Simulation summary

## 3R-tungsten diselenide, carriers: electrons
full matrix elements in PBEsol, on HSE06's bands results
remark: not converged
electron mobility from full matrix elements: 900 cm²/(V s)

## Nd2O3 (neodymium oxide) in P-3m1, no. 164, carriers: electrons
full matrix elements in PBEsol, on HSE06's bands results
electron mobility from full matrix elements: 31 cm²/(V s)

## MgSb in Pbca, carriers: electrons
full matrix elements in PBEsol, on HSE06's bands results
electron mobility from full matrix elements: 130 cm²/(V s)

## ZnIn2SnP4 in I-42m, no. 121
full matrix elements in PBEsol, on HSE06's bands results
electron mobility from full matrix elements: 4500 cm²/(V s)

## AlSiCN in P3m1, carriers: electrons
full matrix elements in PBEsol, on HSE06's bands results
electron mobility from full matrix elements: 400 cm²/(V s)

## K2PtH4 in P4/mmm, no. 123, carriers: electrons
full matrix elements in PBEsol, on HSE06's bands results
electron mobility from full matrix elements: 61 cm²/(V s)

## ZnAl2SnAs4 in I-42m, no. 121
full matrix elements in PBEsol, on HSE06's bands results
electron mobility from full matrix elements: 1700 cm²/(V s)

## Na2PdH4 in I4/mmm, no. 139, carriers: electrons
full matrix elements in PBEsol, on HSE06's bands results
electron mobility from full matrix elements: 43 cm²/(V s)